Calculated properties

Within DFT (LDA), the (110) surface of Zr2RuZn [P4/mmm] (11.5 Å film) is found to have a WF of 4.25 eV.
Within DFT-r2SCAN, a (10-11) film of Ba2Sr7 (about 10 Å thick ({811} on the underlying cubic axes)) is found to have a near-Fermi-level density of states (DOS, window half-width ≈ 0.2 eV) of 1.475 states/eV per atom.
Within rVV10, a sheet of CaTlI3 [P21/m] (4 layers) is found to have a directional harmonic mean hole mass ⟨1/mh*⟩⁻¹ of 1.429 m_0.
CoPd4Ni3 [P3m1] was studied in EAM (force field), where its bulk modulus equals 161 GPa.
the Fr5AuBr4(100) surface [I4/mmm] (t_film = 10.3 Å) was studied in HISS, where its theoretical smallest direct gap equals 3.185 eV.
Within mTASK, the (11-20) surface of InAl3PAs3 [R3m] (10.1 Å film) is found to have an electron affinity of 3.75 eV.
Au_Ir in Sr2CaLaIr [P4/mmm] (1/6 substitution) was studied in PET-OMat-S (machine-learned potential), where its substitution energy E_sub equals -0.46 eV.
When undoped TiO2 (anatase, I41/amd) is measured, the band gap is 3.2 eV. Lu substituting for Ti in anatase TiO2 [I41/amd] (1 in 10) was studied in MS1, where its theoretical largest energy gap near the Fermi level equals 2.474 eV and its theoretical energy gap between occupied and unoccupied states equals 0.000 eV.
Co substituting for Ni (next to 4 Fe and 8 Ni) in Fe4Pt4Ni5 [P-1] (1 in 10) was studied in vdW-DF2 (remark: doubtful: it includes the strain energy of another functional's geometry), where its substitution energy E_sub equals 0.04 eV.
Within r²SCAN+rVV10, the Ag5Al4(110) surface [I4/mmm] (t_film = 12.3 Å) (remark: doubtful) is found to have a near-Fermi-level density of states (DOS, window half-width ≈ 0.2 eV) of 0.268 states/eV per atom.
Within DFT-PBEsol, Cd_Ti in cubic Laves phase TiCo2 (1/8 substitution) is found to have a near-Fermi-level density of states (DOS, window half-width ≈ 0.4 eV) of 1.398 states/eV per atom.
The (001) surface of V2Pd3 [Cmcm] (6.5 Å film) was studied in DFT-r2SCAN, where its total magnetic moment per atom equals 0.93 Bohr magnetons per atom.
The (110) surface of YScN2 [I41/amd] (13.3 Å film) was studied in DFT-HSE06, where its electron affinity equals 2.10 eV.
Within DFT-r2SCAN, Ba2CaMgGe2 [Pmc2_1] is found to have a mean atomic volume of 30.8 Å³/atom.
Within DFT-r2SCAN, a neutral Pd vacancy in Ba4PdSeI2 [P2/m] (32-atom cell, from the pure elements) is found to have an energy of formation of 1.56 eV.
Within DFT-r2SCAN, a neutral H interstitial in 1T-CrTe2 [P-3m1] (27-atom cell, Cr-rich) (remark: doubtful: it includes the strain energy of another functional's geometry) is found to have an energy of formation of 0.76 eV.
Within r²SCAN+rVV10, V_La[0] in LaCoAs2 [P4/nmm] (32-atom simulation cell) is found to have a near-Fermi-level density of states (DOS, window half-width ≈ 0.4 eV) of 0.557 states/eV per atom, a spin polarization near the Fermi level of 5.65 %, a total magnetization of the cell of 6.638 μB and a maximum spin magnetic moment on a single atom of 0.872 μB.
Within DFT-HSE06, Sr2SbBr [I4_1/amd] is found to have a theoretical energy gap of 1.64 eV.
Within DFT-r2SCAN, a film, in (100) orientation, of Ca4GeS5 (approximately 9 Å thick, indexed in the ordered unit cell, with Zn on the outermost Ca sites) is found to have an electron affinity of 3.09 eV.
Within DFT-r2SCAN, NbV3Cr2Co2 [I4mm] (remark: doubtful) is found to have a heat of formation of -0.04 eV per atom.
the CoAuIn3(11-20) surface [P3m1] (t_film = 6.7 Å) was studied in DFT-r2SCAN, where its nearest-neighbor distance averaged over all atoms equals 2.675 angstrom, its z_max − z_min of the slab's atomic positions equals 4.966 angstrom and its shortest interatomic distance equals 2.556 angstrom.
the Au7Ag5(010) surface [C2/m] (t_film = 8.6 Å) was studied in DFT-r2SCAN, where its surface energy per unit area equals 1.12 J/m².
K2NaSbO4 [I-4] was studied in DFT-PBEsol, where its lowest optical phonon frequency at Γ (imaginary shown as negative) equals 39.02 cm⁻¹.
the ThCr2Si2-type SrCo2Si2(100) surface [I4/mmm] (t_film = 5.8 Å) was studied in BLYP (remark: doubtful: it includes the strain energy of another functional's geometry), where its surface energy per unit area equals 1.10 J/m².